* Lu3Ga5O12 garnet: r2SCAN incompressibility 182 GPa
* SrNiC (P4/nmm): r2SCAN+rVV10 incompressibility 62 GPa
* C14H14Cu2I2N4 (C2/c): r2SCAN+rVV10 incompressibility 14 GPa
* BaPd4P2 (Cmmm): r2SCAN incompressibility 81 GPa
* Dy2NiAs2 (P63/mmc): r2SCAN incompressibility 104 GPa
* Zn2In2Bi (P4/mbm): r2SCAN incompressibility 49 GPa
* PaO(AsO4) (C2/c): r2SCAN incompressibility 39 GPa
* Ag5BiS5 (C2/m): r2SCAN incompressibility 50 GPa
* LaMnSbO6 (P312): r2SCAN+U incompressibility 150 GPa
* Rb2NaGaSb2 (Ibam): r2SCAN+rVV10 incompressibility 20 GPa
* YCuAuSi2 (I-4m2): r2SCAN incompressibility 127 GPa
* Ni3V2S8 (Pbam): r2SCAN incompressibility 41 GPa